| Formula | Case | Method | Remark | Result |
|---|---|---|---|---|
| α-cristobalite SiO₂(101) with a single-silanol density of 4.9 nm⁻² | reaction O-AlCl2* + OH → O-AlCl(OH)* + Cl (ligand's substitution by a radical; following O-H* + AlCl3 → O-AlCl2* + HCl; the grafted Al is bonded to one O and one OH of the surface), 1.63 nm² cell | r2SCAN+rVV10 | - | post-reaction HOMO level of the slab relative to E_vac (any gaseous by-product removed) -8.04 eV; slab LUMO energy relative to vacuum after the reaction step (any gaseous product removed) -1.66 eV; μ_after − μ_before for the surface in this step (per cell, outward component, without any gaseous product) 0.31 e Å |
| Si(111), with one H on each top Si atom | etch step (*Si)Ge(OH)3 + HF(g) → *SiH + GeF(OH)3(g) (HF breaking the last Ge-Si back bond), 1.15 nm² cell | r2SCAN+rVV10 | its k-points omit Γ, so the gap may be too wide | highest occupied level of the slab relative to the vacuum level before reaction -5.17 eV; slab conduction band minimum (CBM) including surface states, relative to vacuum, before reaction -3.74 eV; E_HOMO of the reacted slab (E_vac = 0, any gas product removed) -5.05 eV |